Simulation summary

When eriochalcite (H4CuO2Cl2) (at a pressure of 2.5 GPa) is calculated with HSE06+D3(BJ), the maximum site-projected spin moment is 0.734 Bohr magnetons.
We ran r²SCAN on In4NAs3 (P3m1) (+3% uniaxial strain along [0001], other dimensions held) and found that its electronic density of states near the Fermi level (within about 0.2 eV) is 0.095 states/eV per atom, its strain energy is 8.897 meV per atom and its stress along the uniaxial loading direction (positive for tension) is 3.677 GPa.
We ran SevenNet-l3i5 (machine-learned potential) on Bi2W (#140) (remark: doubtful: it relaxed to a cell whose proportions differ from the given one's by over 8%) and found that its mean atomic volume is 24.9 Å³ per atom.
When ordered Ta0.25Nb0.75As0.25P0.75 (#8) is calculated with PBEsol, the mean atomic volume is 15.9 Å³ per atom.